When orthorhombic Al$_{2}$N$_{4}$Sr$_{3}$ in Pnna, no. 52 is calculated with DFT-r2SCAN, the E$_{f}$ is -1.21 eV atom⁻¹.
When tetragonal CrO$_{4}$Pr in I4$_{1}$/amd, no. 141 is calculated with r²SCAN+U (remark: 4f moments left out), the maximum atomic magnetic moment μ$_{max}$ is 0.75 Bohr magnetons, the magnetic polarization J is 0.00 T and the energetic preference for ferromagnetism over the lowest-lying alternative ordering is -10 meV per magnetic atom.